Relaxed structures from a DFT study of the ligand transfer O* + PF5 → O-PF4* + F*, which hands F to a top Si atom (originally bonded to 4 O) on amorphous SiO2 with 1.4 free OH per nm²

They can include metastable forms and reference structures, such as a clean host or a free molecule. Learned potentials proposed many of the starting structures, and made any amorphous part.

A slab (F5H8O58PSi29), relaxed in r2SCAN+rVV10 with the first 34 atoms held:
101
Lattice="12.0481 0 0 -0.1842 12.0409 0 0 0 25" pbc="T T F"
H 6.495 8.504 6
H 1.397 2.37 6.221
H 5.891 4.253 6.189
H 11.44 11.547 6.235
O 0.269 11.591 6.618
O 0.771 2.226 6.933
O 8.161 3.645 7.092
H 10.633 4.226 7.212
Si 6.606 3.958 7.436
Si 6.571 8.685 7.449
Si 0.771 0.764 7.654
O 7.192 10.182 7.744
H 2.94 4.14 7.884
Si 9.444 3.98 8.027
O 5.941 2.668 8.148
O 7.549 7.546 8.092
O 5.076 8.57 8.086
O 2.237 0.405 8.21
O 6.488 5.182 8.481
O 9.145 0.083 8.704
O 11.695 0.874 8.784
O 9.067 5.368 8.81
O 3.884 10.753 8.875
O 9.703 2.679 8.951
Si 7.654 6.183 8.968
Si 7.948 10.878 9.001
Si 3.326 0.06 9.347
Si 10.2 1.178 9.301
Si 4.285 9.267 9.312
O 8.806 9.659 9.647
O 2.968 8.441 9.835
O 6.863 11.426 10.101
O 5.329 9.28 10.562
O 2.308 11.819 10.685
Si 2.975 4.296 9.357
O 3.059 5.888 9.528
Si 5.339 2.507 9.634
O 4.484 1.143 9.652
O 4.334 3.7 10.003
O 1.744 3.643 10.21
O 6.594 2.649 10.645
O 7.397 6.398 10.556
Si 2.86 7.044 10.611
O 10.462 1.075 10.869
O 1.404 6.806 11.29
Si 9.117 9.529 11.275
O 9.171 3.245 11.551
O 4.095 7.123 11.67
O 10.535 10.161 11.723
Si 7.072 11.622 11.681
Si 7.732 2.518 11.758
Si 1.369 3.322 11.769
O 9.018 7.997 11.785
O 8.112 0.941 11.86
Si 10.458 2.292 11.925
O 11.809 3.157 11.88
Si 7.731 7.025 12.007
Si 5.042 8.426 11.957
O 7.966 10.344 12.083
Si 2.035 0.294 12.165
O 2.092 1.934 12.229
O 6.456 7.888 12.513
O 0.318 11.907 12.498
O 5.797 11.919 12.646
O 1.779 4.629 12.684
Si 1.21 6.168 12.773
O 4.288 9.414 12.976
Si 11.344 10.753 13.008
O 7.214 2.977 13.192
O 8.058 5.916 13.158
O 10.217 1.577 13.333
O 2.827 11.65 13.265
O 11.747 6.117 13.378
O 0.226 9.543 13.558
O 1.947 7.301 13.705
Si 3.614 10.44 14.025
O 10.26 11.314 14.142
Si 9.336 0.508 14.227
Si 6.265 0.067 14.281
O 7.7 11.699 14.32
Si 1.216 8.587 14.424
F 5.265 5.762 14.587
Si 7.538 2.631 14.746
Si 8.313 5.649 14.738
O 2.474 9.569 14.871
O 4.861 11.164 14.866
O 6.26 1.567 14.984
Si 11.422 6.367 14.972
O 9.795 6.206 15.121
O 8.82 1.733 15.239
F 5.239 7.91 15.209
O 7.89 4.16 15.257
O 0.109 7.799 15.391
O 7.296 6.632 15.643
O -0.022 5.199 15.914
P 5.269 6.521 15.981
H 7.654 7.449 16.005
F 3.727 6.461 16.228
H 0.848 5.332 16.296
F 5.597 5.157 16.706
F 5.646 7.304 17.307

A slab (F5H8O58PSi29), relaxed in r2SCAN+rVV10 with the first 34 atoms held:
101
Lattice="12.0481 0 0 -0.1842 12.0409 0 0 0 25" pbc="T T F"
H 6.495 8.504 6
H 1.397 2.37 6.221
H 5.891 4.253 6.189
H 11.44 11.547 6.235
O 0.269 11.591 6.618
O 0.771 2.226 6.933
O 8.161 3.645 7.092
H 10.633 4.226 7.212
Si 6.606 3.958 7.436
Si 6.571 8.685 7.449
Si 0.771 0.764 7.654
O 7.192 10.182 7.744
H 2.94 4.14 7.884
Si 9.444 3.98 8.027
O 5.941 2.668 8.148
O 7.549 7.546 8.092
O 5.076 8.57 8.086
O 2.237 0.405 8.21
O 6.488 5.182 8.481
O 9.145 0.083 8.704
O 11.695 0.874 8.784
O 9.067 5.368 8.81
O 3.884 10.753 8.875
O 9.703 2.679 8.951
Si 7.654 6.183 8.968
Si 7.948 10.878 9.001
Si 3.326 0.06 9.347
Si 10.2 1.178 9.301
Si 4.285 9.267 9.312
O 8.806 9.659 9.647
O 2.968 8.441 9.835
O 6.863 11.426 10.101
O 5.329 9.28 10.562
O 2.308 11.819 10.685
Si 2.976 4.291 9.357
O 3.049 5.883 9.536
Si 5.341 2.505 9.633
O 4.481 1.144 9.651
O 4.336 3.701 10.004
O 1.745 3.633 10.208
O 6.597 2.637 10.639
O 7.392 6.4 10.553
Si 2.866 7.046 10.611
O 10.469 1.082 10.87
O 1.418 6.831 11.31
Si 9.106 9.518 11.278
O 9.167 3.244 11.548
O 4.098 7.123 11.673
O 10.522 10.159 11.724
Si 7.072 11.619 11.683
Si 7.732 2.512 11.757
Si 1.366 3.32 11.767
O 9.013 7.986 11.789
O 8.119 0.934 11.86
Si 10.456 2.3 11.927
O 11.806 3.171 11.88
Si 7.731 7.003 12.019
Si 5.054 8.422 11.954
O 7.952 10.331 12.084
Si 2.031 0.289 12.164
O 2.08 1.928 12.231
O 6.455 7.876 12.519
O 0.325 11.88 12.508
O 5.793 11.917 12.643
O 1.79 4.63 12.674
Si 1.217 6.163 12.774
O 4.307 9.392 12.998
Si 11.322 10.751 13.014
O 7.197 2.966 13.182
O 8.033 5.883 13.153
O 10.224 1.591 13.338
O 11.737 6.111 13.328
O 2.84 11.649 13.252
O 0.186 9.51 13.554
O 1.902 7.29 13.756
Si 3.627 10.447 14.014
O 10.247 11.328 14.134
Si 9.328 0.528 14.228
Si 6.264 0.07 14.278
O 7.695 11.713 14.318
Si 1.214 8.618 14.415
Si 7.497 2.643 14.747
Si 8.223 5.667 14.77
O 2.48 9.571 14.848
Si 11.379 6.207 14.911
O 4.865 11.158 14.866
O 6.232 1.565 14.98
O 9.798 6.018 15.084
O 8.798 1.761 15.224
O 7.749 4.17 15.278
O 0.032 7.746 15.392
O 7.316 6.699 15.616
O 0.19 5.08 15.671
H 7.727 7.517 15.906
F 10.128 8.825 16.281
F 0.076 9.893 16.375
H 0.218 5.083 16.63
P 11.517 8.55 17.02
F 10.999 7.078 17.411
F 0.915 8.177 17.566
F 11.059 9.222 18.349

A slab (F5H8O58PSi29), relaxed in r2SCAN+rVV10 with the first 34 atoms held:
101
Lattice="12.0481 0 0 -0.1842 12.0409 0 0 0 25" pbc="T T F"
H 6.495 8.504 6
H 1.397 2.37 6.221
H 5.891 4.253 6.189
H 11.44 11.547 6.235
O 0.269 11.591 6.618
O 0.771 2.226 6.933
O 8.161 3.645 7.092
H 10.633 4.226 7.212
Si 6.606 3.958 7.436
Si 6.571 8.685 7.449
Si 0.771 0.764 7.654
O 7.192 10.182 7.744
H 2.94 4.14 7.884
Si 9.444 3.98 8.027
O 5.941 2.668 8.148
O 7.549 7.546 8.092
O 5.076 8.57 8.086
O 2.237 0.405 8.21
O 6.488 5.182 8.481
O 9.145 0.083 8.704
O 11.695 0.874 8.784
O 9.067 5.368 8.81
O 3.884 10.753 8.875
O 9.703 2.679 8.951
Si 7.654 6.183 8.968
Si 7.948 10.878 9.001
Si 3.326 0.06 9.347
Si 10.2 1.178 9.301
Si 4.285 9.267 9.312
O 8.806 9.659 9.647
O 2.968 8.441 9.835
O 6.863 11.426 10.101
O 5.329 9.28 10.562
O 2.308 11.819 10.685
Si 2.973 4.295 9.357
O 3.064 5.888 9.532
Si 5.339 2.508 9.635
O 4.485 1.142 9.651
O 4.331 3.699 10.003
O 1.742 3.644 10.209
O 7.369 6.418 10.542
Si 2.859 7.045 10.611
O 6.588 2.664 10.65
O 10.469 1.081 10.869
O 1.405 6.809 11.291
Si 9.108 9.539 11.28
O 9.173 3.253 11.533
O 4.094 7.132 11.674
O 10.519 10.172 11.741
Si 7.068 11.631 11.683
O 8.115 0.946 11.832
Si 7.739 2.523 11.752
Si 1.37 3.325 11.77
O 9.009 8.001 11.777
Si 10.457 2.302 11.922
O 11.811 3.164 11.883
Si 7.742 7.012 11.99
Si 5.049 8.429 11.961
O 7.942 10.336 12.084
Si 2.027 0.294 12.162
O 2.094 1.934 12.227
O 0.311 11.914 12.496
O 6.445 7.838 12.556
O 5.795 11.937 12.647
O 1.789 4.633 12.679
Si 1.209 6.17 12.775
O 4.335 9.395 13.028
Si 11.334 10.767 13.024
O 8.076 5.86 13.086
O 7.237 2.98 13.193
O 2.822 11.632 13.248
O 10.198 1.603 13.333
O 11.747 6.114 13.368
O 0.222 9.557 13.564
O 1.945 7.307 13.704
Si 3.616 10.449 14.034
Si 9.339 0.536 14.249
O 10.266 11.347 14.156
Si 6.263 0.092 14.286
O 7.7 11.742 14.308
Si 1.203 8.591 14.426
Si 8.309 5.663 14.69
H 6.662 7.196 14.686
Si 7.537 2.654 14.758
O 2.476 9.565 14.87
O 4.842 11.208 14.865
O 6.256 1.594 14.988
Si 11.416 6.357 14.966
O 9.802 6.128 15.083
O 8.824 1.77 15.256
O 7.824 4.203 15.266
O 7.249 6.788 15.343
O 0.1 7.792 15.385
O 0.026 5.192 15.876
F 8.682 8.719 15.932
F 6.473 9.011 15.86
H 0.739 5.43 16.47
P 7.467 8.194 16.813
F 8.419 7.114 17.468
F 6.214 7.478 17.458
F 7.605 9.285 17.911

A slab (F5H8O58PSi29), relaxed in r2SCAN+rVV10 with the first 34 atoms held:
101
Lattice="12.0481 0 0 -0.1842 12.0409 0 0 0 25" pbc="T T F"
H 6.495 8.504 6
H 1.397 2.37 6.221
H 5.891 4.253 6.189
H 11.44 11.547 6.235
O 0.269 11.591 6.618
O 0.771 2.226 6.933
O 8.161 3.645 7.092
H 10.633 4.226 7.212
Si 6.606 3.958 7.436
Si 6.571 8.685 7.449
Si 0.771 0.764 7.654
O 7.192 10.182 7.744
H 2.94 4.14 7.884
Si 9.444 3.98 8.027
O 5.941 2.668 8.148
O 7.549 7.546 8.092
O 5.076 8.57 8.086
O 2.237 0.405 8.21
O 6.488 5.182 8.481
O 9.145 0.083 8.704
O 11.695 0.874 8.784
O 9.067 5.368 8.81
O 3.884 10.753 8.875
O 9.703 2.679 8.951
Si 7.654 6.183 8.968
Si 7.948 10.878 9.001
Si 3.326 0.06 9.347
Si 10.2 1.178 9.301
Si 4.285 9.267 9.312
O 8.806 9.659 9.647
O 2.968 8.441 9.835
O 6.863 11.426 10.101
O 5.329 9.28 10.562
O 2.308 11.819 10.685
Si 3.041 4.289 9.376
O 4.465 1.147 9.64
Si 5.368 2.465 9.626
O 3.023 5.876 9.61
O 4.43 3.712 10.019
O 1.829 3.586 10.202
O 6.707 2.344 10.533
O 7.338 6.407 10.537
Si 2.824 7.066 10.66
O 10.39 1.069 10.88
Si 9.121 9.46 11.262
O 1.382 6.91 11.396
O 9.118 3.209 11.6
O 11.789 3.224 11.695
Si 1.363 3.352 11.749
O 4.067 7.135 11.708
O 10.57 10.045 11.66
Si 7.062 11.552 11.701
Si 7.699 2.469 11.772
O 8.978 7.935 11.776
Si 10.482 2.326 11.901
Si 7.666 6.992 12.011
Si 5.027 8.434 11.951
O 7.985 10.301 12.077
Si 1.996 0.301 12.15
O 8.165 0.87 12.174
O 2 1.937 12.246
O 6.429 7.911 12.522
O 0.306 11.825 12.461
O 1.777 4.676 12.639
O 5.757 11.85 12.599
Si 1.083 6.174 12.825
O 4.256 9.43 12.935
O 6.878 3.033 12.997
Si 11.254 10.741 12.97
O 7.87 5.832 13.108
O 2.84 11.717 13.233
O 10.37 1.664 13.348
O 11.606 5.851 13.276
O 0.053 9.572 13.734
Si 9.123 0.6 13.914
O 1.593 7.303 13.909
O 10.037 11.372 13.873
Si 3.602 10.484 13.96
Si 6.187 0.009 14.259
H 11.224 2.799 14.419
O 7.588 11.678 14.392
Si 7.137 2.676 14.573
Si 11.19 5.034 14.643
Si 1.174 8.739 14.554
O 11.788 3.548 14.681
Si 8.054 5.456 14.696
O 5.986 1.534 14.84
O 8.551 1.915 14.801
O 9.608 5.06 14.844
O 2.495 9.645 14.799
O 4.824 11.105 14.86
O 7.166 4.164 15.204
F 10.371 8.175 15.525
O 7.625 6.682 15.644
H 8.254 7.404 15.737
F 11.902 5.79 15.834
O 0.551 8.493 16.056
P 11.255 8.62 16.826
F 10.501 9.974 16.806
F 10.609 7.435 17.581
F -0.051 9.044 18.157

A slab (F5H8O58PSi29), relaxed in r2SCAN+rVV10 with the first 34 atoms held:
101
Lattice="12.0481 0 0 -0.1842 12.0409 0 0 0 25" pbc="T T F"
H 6.495 8.504 6
H 1.397 2.37 6.221
H 5.891 4.253 6.189
H 11.44 11.547 6.235
O 0.269 11.591 6.618
O 0.771 2.226 6.933
O 8.161 3.645 7.092
H 10.633 4.226 7.212
Si 6.606 3.958 7.436
Si 6.571 8.685 7.449
Si 0.771 0.764 7.654
O 7.192 10.182 7.744
H 2.94 4.14 7.884
Si 9.444 3.98 8.027
O 5.941 2.668 8.148
O 7.549 7.546 8.092
O 5.076 8.57 8.086
O 2.237 0.405 8.21
O 6.488 5.182 8.481
O 9.145 0.083 8.704
O 11.695 0.874 8.784
O 9.067 5.368 8.81
O 3.884 10.753 8.875
O 9.703 2.679 8.951
Si 7.654 6.183 8.968
Si 7.948 10.878 9.001
Si 3.326 0.06 9.347
Si 10.2 1.178 9.301
Si 4.285 9.267 9.312
O 8.806 9.659 9.647
O 2.968 8.441 9.835
O 6.863 11.426 10.101
O 5.329 9.28 10.562
O 2.308 11.819 10.685
Si 3.037 4.291 9.376
O 4.464 1.148 9.641
Si 5.366 2.468 9.626
O 3.015 5.878 9.614
O 4.427 3.715 10.017
O 1.828 3.589 10.206
O 6.701 2.351 10.541
O 7.337 6.407 10.536
Si 2.819 7.068 10.665
O 10.389 1.066 10.879
Si 9.126 9.458 11.262
O 1.379 6.912 11.405
O 9.119 3.207 11.601
O 11.789 3.221 11.697
O 4.064 7.135 11.71
O 10.576 10.04 11.657
Si 7.065 11.549 11.7
Si 7.7 2.466 11.775
Si 1.361 3.353 11.753
O 8.98 7.932 11.771
Si 10.482 2.322 11.9
Si 5.025 8.434 11.95
Si 7.665 6.997 12.008
O 7.991 10.301 12.075
Si 1.998 0.303 12.15
O 8.165 0.868 12.172
O 2.005 1.939 12.248
O 6.429 7.914 12.519
O 0.304 11.834 12.452
O 1.762 4.676 12.65
O 5.76 11.845 12.6
Si 1.071 6.176 12.834
O 4.255 9.432 12.93
O 6.893 3.028 13.011
Si 11.264 10.738 12.964
O 7.858 5.83 13.102
O 2.836 11.715 13.237
O 10.369 1.659 13.347
O 11.59 5.862 13.285
O 0.083 9.582 13.719
Si 9.133 0.588 13.916
O 1.59 7.297 13.921
O 10.048 11.366 13.872
Si 3.605 10.483 13.96
Si 6.195 -0.001 14.259
H 11.158 2.824 14.422
O 7.596 11.669 14.388
Si 7.154 2.658 14.583
Si 1.182 8.742 14.56
O 11.72 3.568 14.7
Si 11.16 5.069 14.661
Si 8.019 5.469 14.686
O 5.998 1.522 14.848
O 8.567 1.898 14.816
O 2.511 9.637 14.807
O 9.581 5.14 14.902
O 4.829 11.1 14.86
O 7.187 4.142 15.223
F 10.434 8.161 15.405
O 7.5 6.759 15.497
F 11.912 5.801 15.842
O 0.559 8.524 16.067
H 7.52 6.756 16.455
P 11.203 8.633 16.742
F 10.442 9.982 16.671
F 10.507 7.464 17.489
F 11.864 9.074 18.116

A slab (F5H8O58PSi29), relaxed in r2SCAN+rVV10 with the first 34 atoms held:
101
Lattice="12.0481 0 0 -0.1842 12.0409 0 0 0 25" pbc="T T F"
H 6.495 8.504 6
H 1.397 2.37 6.221
H 5.891 4.253 6.189
H 11.44 11.547 6.235
O 0.269 11.591 6.618
O 0.771 2.226 6.933
O 8.161 3.645 7.092
H 10.633 4.226 7.212
Si 6.606 3.958 7.436
Si 6.571 8.685 7.449
Si 0.771 0.764 7.654
O 7.192 10.182 7.744
H 2.94 4.14 7.884
Si 9.444 3.98 8.027
O 5.941 2.668 8.148
O 7.549 7.546 8.092
O 5.076 8.57 8.086
O 2.237 0.405 8.21
O 6.488 5.182 8.481
O 9.145 0.083 8.704
O 11.695 0.874 8.784
O 9.067 5.368 8.81
O 3.884 10.753 8.875
O 9.703 2.679 8.951
Si 7.654 6.183 8.968
Si 7.948 10.878 9.001
Si 3.326 0.06 9.347
Si 10.2 1.178 9.301
Si 4.285 9.267 9.312
O 8.806 9.659 9.647
O 2.968 8.441 9.835
O 6.863 11.426 10.101
O 5.329 9.28 10.562
O 2.308 11.819 10.685
Si 3.037 4.291 9.379
O 4.465 1.147 9.641
Si 5.367 2.466 9.626
O 3.016 5.878 9.619
O 4.427 3.713 10.018
O 1.827 3.592 10.21
O 6.706 2.346 10.535
O 7.332 6.412 10.533
Si 2.821 7.069 10.669
O 10.396 1.07 10.879
Si 9.126 9.459 11.261
O 1.385 6.915 11.417
O 9.117 3.205 11.611
O 11.781 3.234 11.7
O 4.071 7.137 11.71
O 10.573 10.042 11.66
Si 7.068 11.549 11.7
Si 7.698 2.462 11.775
Si 1.353 3.357 11.756
O 8.978 7.932 11.778
Si 10.483 2.323 11.906
Si 7.66 6.994 12.005
Si 5.028 8.437 11.95
O 7.988 10.297 12.076
Si 2.004 0.3 12.155
O 8.171 0.865 12.169
O 1.981 1.935 12.246
O 6.433 7.921 12.524
O 0.332 11.787 12.486
O 5.767 11.847 12.605
O 1.757 4.676 12.658
Si 1.079 6.182 12.849
O 4.264 9.439 12.93
O 6.877 3.02 13.003
Si 11.266 10.713 12.983
O 7.845 5.831 13.101
O 2.877 11.745 13.225
O 10.384 1.648 13.348
O 11.595 5.885 13.301
O 0.028 9.504 13.726
Si 9.142 0.588 13.919
O 1.612 7.299 13.935
O 10.046 11.354 13.877
Si 3.62 10.502 13.951
Si 6.204 0.002 14.264
H 11.135 2.849 14.449
O 7.604 11.67 14.396
Si 7.149 2.663 14.576
Si 1.195 8.746 14.563
O 11.688 3.599 14.724
Si 11.142 5.103 14.679
Si 7.987 5.479 14.699
O 8.567 1.909 14.798
O 2.505 9.67 14.778
O 6.002 1.522 14.853
O 9.561 5.212 14.892
O 4.845 11.095 14.864
O 7.171 4.146 15.21
O 7.407 6.661 15.624
H 7.827 7.522 15.639
F 11.85 5.858 15.865
O 0.584 8.456 16.064
F 0.12 10.698 16.327
F 10.303 9.608 16.767
P 11.8 9.31 17.071
F 11.363 8.024 17.881
F 0.416 9.876 18.349

A slab (F5H8O58PSi29), relaxed in r2SCAN+rVV10 with the first 34 atoms held:
101
Lattice="12.0481 0 0 -0.1842 12.0409 0 0 0 25" pbc="T T F"
H 6.495 8.504 6
H 1.397 2.37 6.221
H 5.891 4.253 6.189
H 11.44 11.547 6.235
O 0.269 11.591 6.618
O 0.771 2.226 6.933
O 8.161 3.645 7.092
H 10.633 4.226 7.212
Si 6.606 3.958 7.436
Si 6.571 8.685 7.449
Si 0.771 0.764 7.654
O 7.192 10.182 7.744
H 2.94 4.14 7.884
Si 9.444 3.98 8.027
O 5.941 2.668 8.148
O 7.549 7.546 8.092
O 5.076 8.57 8.086
O 2.237 0.405 8.21
O 6.488 5.182 8.481
O 9.145 0.083 8.704
O 11.695 0.874 8.784
O 9.067 5.368 8.81
O 3.884 10.753 8.875
O 9.703 2.679 8.951
Si 7.654 6.183 8.968
Si 7.948 10.878 9.001
Si 3.326 0.06 9.347
Si 10.2 1.178 9.301
Si 4.285 9.267 9.312
O 8.806 9.659 9.647
O 2.968 8.441 9.835
O 6.863 11.426 10.101
O 5.329 9.28 10.562
O 2.308 11.819 10.685
Si 3.04 4.289 9.376
O 4.465 1.147 9.641
Si 5.368 2.465 9.626
O 3.022 5.875 9.611
O 4.43 3.713 10.019
O 1.829 3.585 10.202
O 6.708 2.343 10.531
O 7.337 6.408 10.536
Si 2.824 7.066 10.661
O 10.389 1.068 10.88
Si 9.121 9.459 11.263
O 1.382 6.912 11.397
O 9.117 3.209 11.603
O 11.789 3.224 11.694
Si 1.362 3.351 11.749
O 4.067 7.135 11.709
O 10.569 10.044 11.661
Si 7.062 11.551 11.701
Si 7.698 2.468 11.772
O 8.978 7.934 11.776
Si 10.482 2.325 11.901
Si 7.666 6.991 12.01
Si 5.027 8.434 11.951
O 7.985 10.301 12.077
Si 1.996 0.301 12.151
O 8.165 0.869 12.174
O 1.999 1.936 12.247
O 6.43 7.911 12.523
O 0.306 11.824 12.462
O 1.774 4.675 12.64
O 5.757 11.849 12.599
Si 1.082 6.174 12.825
O 4.257 9.429 12.935
O 6.873 3.032 12.994
Si 11.254 10.739 12.971
O 7.868 5.831 13.106
O 2.84 11.717 13.233
O 10.373 1.661 13.348
O 11.605 5.853 13.276
O 0.053 9.57 13.735
Si 9.124 0.601 13.914
O 1.593 7.3 13.911
O 10.037 11.371 13.875
Si 3.603 10.484 13.959
Si 6.187 0.009 14.259
H 11.226 2.799 14.417
O 7.589 11.679 14.393
Si 7.134 2.676 14.571
Si 11.188 5.034 14.64
Si 1.175 8.738 14.555
O 11.79 3.549 14.674
Si 8.052 5.454 14.694
O 5.983 1.534 14.837
O 8.551 1.919 14.795
O 9.606 5.056 14.84
O 2.496 9.644 14.798
O 4.825 11.104 14.86
O 7.162 4.164 15.202
O 7.626 6.682 15.643
F 10.365 8.192 15.555
H 8.258 7.401 15.739
F 11.889 5.794 15.835
O 0.554 8.491 16.057
P 11.267 8.659 16.835
F 10.531 10.023 16.785
F 10.614 7.504 17.63
F -0.023 9.111 18.149

A slab (F5H8O58PSi29), relaxed in r2SCAN+rVV10 with the first 34 atoms held:
101
Lattice="12.0481 0 0 -0.1842 12.0409 0 0 0 25" pbc="T T F"
H 6.495 8.504 6
H 1.397 2.37 6.221
H 5.891 4.253 6.189
H 11.44 11.547 6.235
O 0.269 11.591 6.618
O 0.771 2.226 6.933
O 8.161 3.645 7.092
H 10.633 4.226 7.212
Si 6.606 3.958 7.436
Si 6.571 8.685 7.449
Si 0.771 0.764 7.654
O 7.192 10.182 7.744
H 2.94 4.14 7.884
Si 9.444 3.98 8.027
O 5.941 2.668 8.148
O 7.549 7.546 8.092
O 5.076 8.57 8.086
O 2.237 0.405 8.21
O 6.488 5.182 8.481
O 9.145 0.083 8.704
O 11.695 0.874 8.784
O 9.067 5.368 8.81
O 3.884 10.753 8.875
O 9.703 2.679 8.951
Si 7.654 6.183 8.968
Si 7.948 10.878 9.001
Si 3.326 0.06 9.347
Si 10.2 1.178 9.301
Si 4.285 9.267 9.312
O 8.806 9.659 9.647
O 2.968 8.441 9.835
O 6.863 11.426 10.101
O 5.329 9.28 10.562
O 2.308 11.819 10.685
Si 2.985 4.288 9.354
O 3.071 5.881 9.519
Si 5.344 2.502 9.633
O 4.483 1.142 9.651
O 4.342 3.697 10.008
O 1.753 3.63 10.202
O 6.608 2.629 10.626
O 7.399 6.401 10.555
Si 2.874 7.039 10.598
O 10.454 1.073 10.871
O 1.416 6.803 11.273
Si 9.109 9.524 11.275
O 9.17 3.24 11.556
O 4.101 7.117 11.664
O 10.529 10.162 11.713
Si 7.067 11.619 11.685
Si 7.729 2.519 11.76
Si 1.374 3.307 11.759
O 9.019 7.994 11.787
O 8.106 0.939 11.889
Si 10.459 2.292 11.929
O 11.815 3.152 11.868
Si 7.74 7.008 12.018
Si 5.052 8.418 11.956
O 7.96 10.34 12.084
Si 2.028 0.284 12.163
O 2.096 1.923 12.231
O 6.458 7.875 12.516
O 0.31 11.904 12.492
O 5.782 11.9 12.642
O 1.797 4.617 12.666
Si 1.214 6.147 12.74
O 4.298 9.369 13.015
Si 11.316 10.77 13.002
O 7.171 3.004 13.167
O 8.069 5.901 13.155
O 10.235 1.585 13.342
O 11.733 6.072 13.294
O 2.813 11.617 13.256
O 0.18 9.554 13.583
O 1.899 7.282 13.709
Si 3.601 10.42 14.027
O 10.229 11.329 14.125
Si 9.308 0.538 14.225
Si 6.245 0.066 14.279
O 7.68 11.713 14.325
Si 1.175 8.577 14.408
Si 7.474 2.668 14.729
Si 8.239 5.689 14.776
Si 11.391 6.289 14.872
O 2.445 9.54 14.862
O 4.84 11.156 14.865
O 6.214 1.575 14.954
O 9.823 6.038 15.108
O 8.775 1.788 15.193
O 7.746 4.192 15.27
O 0 7.763 15.331
O 7.326 6.72 15.611
F 0.127 5.216 15.719
H 7.686 7.595 15.788
H 10.572 8.68 15.835
O 9.631 8.885 16.037
F 9.296 11.523 16.83
F 7.887 9.826 17.038
P 9.468 10.002 17.126
F 11.058 10.234 17.203
F 9.442 9.654 18.63
